hexagonal cadmium selenide, substitutional Nb impurity at the Cd site by r2SCAN+rVV10 -> net atomic charge of Nb from Bader analysis, defect charge state +3 1.79 e, net atomic charge of Nb from Bader analysis, defect charge state +2 1.66 e, net atomic charge of Nb from Bader analysis, defect charge state +1 1.47 e